DFT results

TaMo15 (Pm-3m), neutral V(Mo) defect (site 3 of 4), Ta-rich case, periodic cell with 32 atoms
functional: r2SCAN
ΔE_f: 3.5 eV